Calculated properties

When the etch step (*N)2(*NH)Si(OH) + HF(g) + NH3(g) → (*N)(*NH)SiF(OH) + *NH + NH3(g) (HF breaking the Si-N back bond (to *N), with NH3 as the proton's relay) on OH/NH-terminated β-Si3N4(0001) (6.0 OH/nm², 6.0 NH/nm²) (computational cell spanning 1.50 nm² in the surface plane) is calculated with rev-vdW-DF2//r²SCAN+rVV10 (remark: not checked against measurements; a better way to the gas may need less; the surface is metastable, as it has a lower form), the desorption energy of the gaseous product is 0.37 eV.